Calculated properties

PtNi2Ge4 (R-3m), +2.4% biaxial strain in the (0001) plane | HSE | calculated bandgap 0.00 eV
ordered Al0.5Ga0.5Se (Cm) | PET-OMAD-S+D3(BJ) (machine-learned potential) | arithmetic mean of the Voigt and Reuss shear moduli 20.85 GPa | polycrystalline Young's modulus (Hill) 52.93 GPa | Hill-averaged Poisson ratio 0.270
CoPt5 (Amm2) | PET-OMat-S (machine-learned potential) | bulk modulus K 225 GPa
LaH2Br (R-3m) | vdW-DF | conduction-band effective mass 3.69 mₑ
In2MgGeN4 (Pmm2) | vdW-DF3-opt1 (remark: doubtful: it includes the strain energy of another functional's geometry) | formation energy from the elements -0.17 eV atom⁻¹
ordered Ba0.5Ca1.5Au3Cu (R3m) | r²SCAN | D(E) averaged from about 0.4 eV below to about 0.4 eV above EF 0.490 states/eV per atom
LuYSrF8 (C2/m) | GGA-PBEsol | conduction-band effective mass 0.65 mₑ
Sn3Si3N8 (C2), +1% uniaxial strain along [001] | HSE (remark: doubtful) | hole effective mass (harmonic mean over directions) 1.493 mₑ
ordered Sn0.5Si1.5O3 (R3) | rev-vdW-DF2 | arithmetic mean of the Voigt and Reuss shear moduli 26.98 GPa | polycrystalline Young's modulus (Hill) 69.42 GPa | c11 224.7 GPa | c12 78.60 GPa | c13 8.21 GPa
VTa2Se4 (C2/m) | r²SCAN (remark: doubtful: it includes the strain energy of another functional's geometry) | formation energy from the elements -0.92 eV atom⁻¹
ordered InTe0.5Se0.5 (P63mc) | rev-vdW-DF2 | bulk modulus K 23 GPa
C17H10N5O8Te4 (P-1) | rVV10 (remark: doubtful) | conduction-band effective mass 2.55 mₑ
15R-ZnS (R3m), +4.5% biaxial strain in the (0001) plane, other dimensions held | LDA | conduction-band effective mass 0.15 mₑ; vs measured: unstrained ZnS (hexagonal (C6v)): electron mass = 0.28 m_e (single crystal)
zinc-blende Si0.5Sn0.5 | PBEsol+SOC | hole effective mass (harmonic mean over directions) 0.067 mₑ
L12 Fe3Pt (Pm-3m) | PET-OMat-S (machine-learned potential) | formation energy from the elements -0.08 eV atom⁻¹
ordered Mg0.5Zn0.5Na2SiSe4 (Amm2), at p = 1 GPa | MACE-MPA-0 (machine-learned potential) | average volume per atom 26.9 A^3/atom
Y5N3O3 (Pmm2) | GGA-PBEsol | lowest optical phonon frequency at Γ (imaginary shown as negative) 31.63 cm⁻¹
FeSi-type AlPt, -2.4% [001] uniaxial strain | PBEsol+SOC | D(E) averaged from about 0.2 eV below to about 0.2 eV above EF 0.193 states/eV per atom | elastic strain energy 6.229 meV atom⁻¹ | uniaxial stress (tension positive) -5.846 GPa
SrMg3SnN4 (Cm) | GGA-PBEsol | Debye temperature ΘD from the average sound velocity 459.9 K
Ga4Cu4La3 (I-43m) | PET-OMat-S (machine-learned potential) | arithmetic mean of the Voigt and Reuss shear moduli 28.11 GPa | polycrystalline Young's modulus (Hill) 74.88 GPa | c11 120.0 GPa | c12 51.43 GPa | c44 24.60 GPa | Hill-averaged Poisson ratio 0.332
BrI (Cmcm), unrelaxed symmetry: Cmcm | DD-RSH-CAM | calculated direct gap Eg,dir 2.253 eV
ZnNiY2 (P21/m), +1.6% [001] uniaxial strain | mBEEF | D(E) averaged from about 0.2 eV below to about 0.2 eV above EF 0.880 states/eV per atom
VInBaF6 (P312) | r²SCAN | net magnetization 0.22 Bohr magnetons per atom
In2O3 (C2/m) | HSE | calculated direct gap Eg,dir 2.169 eV; vs measured: In2O3 (cubic, Ia-3): band gap = 2.8 eV
TiMn2S4 (Cm), biaxially strained by -0.8% in the (001) plane | PET-OMat-S (machine-learned potential) | average volume per atom 15.5 A^3/atom
SrK2Sb2O7 (I4/mmm) | optB88-vdW | lowest optical phonon frequency at Γ (imaginary shown as negative) 92.33 cm⁻¹
TaS2 (P42/mnm) | r²SCAN (remark: doubtful: it includes the strain energy of another functional's geometry) | formation energy from the elements -1.04 eV atom⁻¹; vs measured: TaS2 (phase not stated): formation enthalpy = -354 kJ/mol (298.15 K)
ZnRbCO3F (P-6m2) | r²SCAN+D3(BJ) (remark: doubtful) | hole effective mass (harmonic mean over directions) 2.399 mₑ
C2H6Br5SeTa (Cmc21), biaxially strained by -0.8% in the (100) plane | mBEEF | hole effective mass (harmonic mean over directions) 2.246 mₑ
Sn6AuPd (R-3) | rSCAN (remark: doubtful: it includes the strain energy of another functional's geometry) | formation energy from the elements -0.06 eV atom⁻¹
SnTi2SSe5 (Cm) | rev-vdW-DF2 | calculated bandgap 0.00 eV
Fe5Ni2 (C2/m) | PBEsol+DMFT | maximum long-time d-shell magnetic moment in the paramagnetic phase 2.057 Bohr magnetons | maximum instantaneous local moment of a d shell 2.478 Bohr magnetons